C vacancy (V_C) near the SiO$_2$/4H-SiC(1$\bar{1}$00) interface, at a depth of 3.7 Å in the 4H-SiC from interface 1, site bound to 4 Si; HSE06 (remark: one site in one model; this method missed its lab check); vertical transition level for charge 0 to -1 above the VBM of 4H-SiC 3.28 eV; energy gained by relaxing the defect in charge state -1 from the geometry of charge state 0 0.55 eV; vertical transition level for charge -1 to 0 above the VBM of 4H-SiC 2.10 eV; energy gained by relaxing the defect in charge state 0 from the geometry of charge state -1 0.63 eV; configuration coordinate displacement ΔQ for the 0/-1 transition 2.2 amu^½ Å